r²SCAN+rVV10 run on hydroxylated α-cristobalite SiO2(101) (single silanols, 4.9 OH/nm²), band of the scissor of NH2 bonded to N and Ru (one mode per cell) at the reacting site after the step O-Ru(EtCp)* + N2H4 → O-Ru(NHNH2)* + EtCpH (earlier: Ru(EtCp)(dmpd) binds at O-H and loses dmpd as Hdmpd; dmpd = 2,4-dimethylpentadienyl), 1.6 nm² cell (remark: such values missed their lab check in r2SCAN+rVV10; the product may have lower forms) finished: harmonic wavenumber = 1629 cm-1, harmonic wavenumber with D in place of H = 1208 cm-1